1. monoclinic HfO2 (space group P21/c, No. 14), S_O–S_O center, charge +2, on the O site with 3 Hf at 2.04 to 2.14 Å, atom: Hf with 6 O at 2.01 to 2.86 Å and 2 S at 2.42 to 2.49 Å, 2.4 Å from the defect: r2SCAN net Bader charge on Hf in the ground state 2.46 e, change in Hf Bader charge relative to the perfect crystal -0.19 e